The band of the antisymmetric N-C stretch of CH3 bonded to N (mixed with the rock of CH3 bonded to N; 3 modes per cell) at the reacting site after the step O-H* + Mo(NMe2)4 → O-Mo(NMe2)3* + HNMe2 on α-cristobalite SiO2(101) surface with 4.9 single silanol groups per nm² (1.6 nm² supercell) was studied in GGA-PBEsol (remark: the product may have lower forms), where its mean length of the bonds involved in the stretch equals 1.456 Å.
The band of the Ge-H stretch of GeH bonded to Ge and two Si (one mode per cell) at the reacting site after the step SiH3CH3(g) → SiH2CH3* + H* (at two bonded surface atoms (bare Ge and bare Ge)) on Si(110) covered with hydrogen except at the reacting site (1.3 nm² supercell) was studied in rev-vdW-DF2 (remark: the product may have lower forms), where its mean length of the bonds involved in the stretch equals 1.558 Å.
Within r²SCAN+rVV10, the band of the symmetric Si-C stretch of CH3 bonded to Si (one mode per cell) at the reacting site after the step O-H* + SiMe3(NMe2) → O-SiMe3* + HNMe2 on hydroxylated h-La2O3(0001) slab carrying 10.0 OH groups per nm² (1.2 nm² supercell) (remark: one of several forms of this termination; the product may have lower forms) is found to have a mean length of the bonds involved in the stretch of 1.879 Å and a Cartesian IFC between the bonded atoms in the bond direction of 14.0 eV/Å².
The band of the antisymmetric N-H stretch of weakly hydrogen-bonded NH2 bonded to Si (2 modes per cell) at the reacting site after the step N-MoF5* + NH3 → N-MoF4(NH2)* + HF (earlier: MoF6 binds at N-H and loses F as HF; one surface proton had also moved) on β-Si3N4(0001) with surface densities of 6.0 nm⁻² for NH2 and 6.0 nm⁻² for NH (1.5 nm² supercell) was studied in r²SCAN+rVV10 (remark: the product may have lower forms), where its mean length of the bonds involved in the stretch equals 1.011 Å, its Cartesian IFC between the bonded atoms in the bond direction equals 42.0 eV/Å² and its H···N hydrogen-bond length equals 2.33 Å.